Within r2SCAN+rVV10, amorphous PbO–Nb2O5–HfO2–Bi2O3 (54.5 mol% PbO, 16.4 mol% Nb2O5, 24.2 mol% HfO2, 4.8 mol% Bi2O3) (remark: a learned potential made the glass) is found to have a harmonic heat capacity (100 K) of 0.141 J/(g K), a harmonic heat capacity (150 K) of 0.190 J/(g K), a harmonic heat capacity (200 K) of 0.226 J/(g K), a harmonic heat capacity (250 K) of 0.252 J/(g K), a harmonic heat capacity (300 K) of 0.271 J/(g K) and a harmonic heat capacity (400 K) of 0.294 J/(g K).

amorphous Ge10Sb21Te59Se10 (at.%) was studied in r2SCAN with HSE06's shift (remark: a learned potential made the glass), where its refractive index at 1550 nm equals 4.641.

Within r2SCAN with HSE06's shift, amorphous Al2O3–PbO–GeO2–ZrO2 (29.9 mol% Al2O3, 29.9 mol% PbO, 20.8 mol% GeO2, 19.5 mol% ZrO2) (remark: a learned potential made the glass) is found to have a calculated Tauc gap of 4.155 eV and a refractive index at 633 nm of 1.934.

Within r2SCAN+rVV10, amorphous La66Si19Zr15 oxide (remark: a learned potential made the glass; this method failed its lab check; its conductivities tend to be low) is found to have a Allen-Feldman thermal conductivity (600 K) of 0.767 W/(m K).

Within r2SCAN+rVV10, amorphous B75C25 (mass density 2.487 g cm⁻³) (remark: a learned potential made the glass) is found to have a Young's modulus of 392.450 GPa, a mean coordination of 5.163, a mean bond length of 1.728 Å, a formation energy of 0.270 eV/atom and a pressure of -2.363 GPa.

Within r2SCAN meta-GGA, amorphous SiO2–La2O3–SrO (77.2 mol% SiO2, 17 mol% La2O3, 5.8 mol% SrO) (remark: a learned potential made the glass) is found to have a static dielectric constant of 10.303.

Within r2SCAN meta-GGA, amorphous Ga2O3-doped In2O3 (20 mol% Ga2O3) (remark: a learned potential made the glass) is found to have a static dielectric constant of 16.454.

amorphous 77.6SiO2·22.4Na2O was studied in r2SCAN+rVV10 (remark: a learned potential made the glass), where its Cahill-Pohl minimum thermal conductivity at 300 K equals 0.94 W/(m K), its Cahill-Pohl minimum thermal conductivity at high temperature equals 1.1 W/(m K), its longitudinal speed of sound equals 5.17 km/s and its transverse speed of sound equals 3.00 km/s.